First-principles data

When an M-phase (P21/c) HfO2 (-111) film with 6 layers of metal ions and vacuum on both sides (after adsorption of 2 H2O per 44 Å² on each of the two surfaces) is calculated with r²SCAN+rVV10 (remark: not checked against measurements), the mean cation Bader charge in cation layer 1 (counted from the surface, mean of both faces) is 2.65 e, the mean cation Bader charge in cation layer 2 (counted from the surface, mean of both faces) is 2.66 e and the mean cation Bader charge in cation layer 3 (counted from the surface, mean of both faces) is 2.65 e.
When free-standing rs-AlN(100) (bulk space group Fm-3m, thickness of 8 cation layers) (2×2 slab, coverage of 2 H2O per 32 Å² on each face) is calculated with r²SCAN+rVV10 (remark: not checked against measurements; it may have no barrier to the lower form; only metastable), the mean cation Bader charge in cation layer 1 (counted from the surface, mean of both faces) is 2.44 e, the mean cation Bader charge in cation layer 2 (counted from the surface, mean of both faces) is 2.47 e, the mean cation Bader charge in cation layer 3 (counted from the surface, mean of both faces) is 2.47 e and the mean cation Bader charge in cation layer 4 (counted from the surface, mean of both faces) is 2.47 e.